We ran rev-vdW-DF2 on the surface reaction cyclo[C(CO)CCHCHCH](ads) → cyclo[CCCHCHCH](ads) + CO(ads) on Pt(111) (remark: this method missed its lab check) and found that its energy barrier for the surface reaction from the adsorbed initial state is 0.97 eV.